Simulation summary

r²SCAN gives a (11-20)-oriented rhombohedral Al3B2As5 surface in R3m (7.5 Å thick film) a specific surface energy of 0.64 J/m^2. GGA-PBEsol predicts that neutral Cu in an interstitial position in rhombohedral Mg2VIn3S8 in R-3m (calculated in a cell of 28 atoms) has an electronic DOS in a window of about ±0.4 eV centered on the Fermi energy of 0.227 states/eV per atom, a near-E_F spin polarization of 95.09 %, a cell spin magnetic moment of 5 Bohr magnetons and a maximum local spin moment of 2.027 Bohr magnetons.